DFT results

derived from G₀W₀@HSE06 gives CdNa2OF2 in I4/mmm a widening of HSE06's gap by G0W0 of 1.03 eV.